Within RPBE ΔSCF on r2SCAN+rVV10 geometries, a Cl atom (bonded to Si) of intact adsorbed SiH2Cl2 on bare W(110) (coverage 0.88 per nm²) (remark: its lab check passed, but had no case like this; at best metastable, as a reacted form is lower) is found to have a Cl 2p3/2 BE (vs. EF, one-point calibration to experiment) of 199.12 eV. A Cl atom (in Cl3Si; bonded to Si; one of 3 alike) of reacted SiCl4 (split into Cl3Si (on C) and Cl (on C)) on symmetrically dimerized bare diamond(100)(2×1) surface (coverage 0.99 × 10¹⁴ cm⁻²) was studied in r2SCAN ΔSCF on r2SCAN+rVV10 geometries (remark: its lab check passed, but had no case like this; other products may be lower), where its BE(Cl 2p3/2) relative to E_vac of the surface prior to adsorption (single-line experimental calibration) equals 205.26 eV. A Cl atom (bonded to Ti of the surface) of reacted PCl3 (split into Cl2P (on Ti) and Cl (on Ti)) on bare, unpassivated (100) TiN (coverage 0.86 × 10¹⁴ cm⁻²) was studied in r2SCAN ΔSCF on r2SCAN+rVV10 geometries (remark: its lab check passed, but had no case like this; other products may be lower), where its Cl 2p3/2 BE (vs. EF, one-point calibration to experiment) equals 198.02 eV. A Cl atom (bonded to Si) of intact adsorbed SiCl2 on hydroxylated monoclinic HfO2(-111), with 2.3 terminal OH and 2.3 bridging OH per nm² (coverage 0.76 per nm²) was studied in PBEsol ΔSCF on r2SCAN+rVV10 geometries (remark: its lab check passed, but had no case like this; at best metastable, as a reacted form is lower), where its BE(Cl 2p3/2) relative to E_vac of the surface prior to adsorption (single-line experimental calibration) equals 203.76 eV. A Cl atom (in AlCl2; bonded to Al; accepting an H bond from O) of the adsorbed product of the step O-H* + AlCl3 → O-AlCl2* + HCl on bixbyite (Ia-3) In2O3 with a hydroxylated (111) face carrying bridging OH at an areal density of 3.4 nm⁻² (coverage 0.56 × 10¹⁴ cm⁻²) was studied in PBEsol ΔSCF on r2SCAN+rVV10 geometries (remark: its lab check passed, but had no case like this; the product may have lower forms), where its BE(Cl 2p3/2) relative to E_vac of the surface prior to adsorption (single-line experimental calibration) equals 203.67 eV. Within HSE06 ΔSCF on r2SCAN+rVV10 geometries, a Cl atom (in Cl3Si; bonded to Si; Cl-Si 2.02 Å; one of 2 alike) of the adsorbed product of the step Si2Cl6 → SiCl3* + SiCl3* (SiCl3 = trichlorosilyl) on bare wurtzite ZnO(10-10) surface (coverage 0.75 × 10¹⁴ cm⁻²) (remark: its lab check passed, but had no case like this; the product may have lower forms) is found to have a BE(Cl 2p3/2) relative to E_vac of the surface prior to adsorption (single-line experimental calibration) of 205.47 eV. A Cl atom (bonded to Al) of intact adsorbed AlCl3 on (0001) surface of AlN with three fluorine atoms for every four outermost aluminum atoms (coverage 1.00 × 10¹⁴ cm⁻²) was studied in r2SCAN ΔSCF on r2SCAN+rVV10 geometries (remark: its lab check passed, but had no case like this; the slab has an unscreened polarization field; partly dissociated, with a bond stretched by over 18%; the slab's own field lowers the top's lines by roughly 0.55 eV against the substrate's; at best metastable, as a reacted form is lower; a bond of the surface opens), where its BE(Cl 2p3/2) relative to E_vac of the surface prior to adsorption (single-line experimental calibration) equals 205.23 eV. A Cl atom (bonded to Ta, and to Mg of the surface; one of 4 alike) of intact adsorbed TaCl5 on bare, unpassivated (100) MgO (coverage 0.71 × 10¹⁴ cm⁻²) was studied in HSE06 ΔSCF on r2SCAN+rVV10 geometries (remark: its lab check passed, but had no case like this; a bond of the surface opens), where its BE(Cl 2p3/2) relative to E_vac of the surface prior to adsorption (single-line experimental calibration) equals 203.60 eV. A Cl atom (in Cl4Mo; bonded to Mo, and to 2 Cu of the surface; one of 2 alike) of the adsorbed product of the step MoCl5 → MoCl4* + Cl* on bare Cu(110) (coverage 0.93 per nm²) was studied in RPBE ΔSCF on r2SCAN+rVV10 geometries (remark: its lab check passed, but had no case like this; the product may have lower forms), where its Cl 2p3/2 BE (vs. EF, one-point calibration to experiment) equals 198.87 eV. Within PBEsol ΔSCF on r2SCAN+rVV10 geometries, a Cl atom (in C2H6ClSi; bonded to Si, and to Si of the surface) of reacted SiMe3Cl (split into C2H6ClSi (on C and Si) and CH3 (on Si)) on bare 4H-SiC(11-20) (coverage 0.93 × 10¹⁴ cm⁻²) (remark: its lab check passed, but had no case like this; other products may be lower) is found to have a BE(Cl 2p3/2) relative to E_vac of the surface prior to adsorption (single-line experimental calibration) of 205.79 eV. Within PBEsol ΔSCF on r2SCAN+rVV10 geometries, a Cl atom (bonded to In of the surface) of reacted SiH2Cl2 (split into ClH2Si (on P) and Cl (on In)) on bare, unpassivated (110) InP (coverage 0.68 × 10¹⁴ cm⁻²) (remark: its lab check passed, but had no case like this; other products may be lower) is found to have a BE(Cl 2p3/2) relative to E_vac of the surface prior to adsorption (single-line experimental calibration) of 202.62 eV. A Cl atom (bonded to Si, and to Si of the surface; Cl-Si 2.48 Å, Cl-surface Si 2.08 Å) of intact adsorbed Si2Cl6 on bare β-Si3N4 (0001) surface (coverage 0.67 × 10¹⁴ cm⁻²) was studied in r2SCAN ΔSCF on r2SCAN+rVV10 geometries (remark: its lab check passed, but had no case like this; the surface is metastable, as it has a lower form; partly dissociated, with a bond stretched by over 18%; at best metastable, as a reacted form is lower), where its BE(Cl 2p3/2) relative to E_vac of the surface prior to adsorption (single-line experimental calibration) equals 205.49 eV.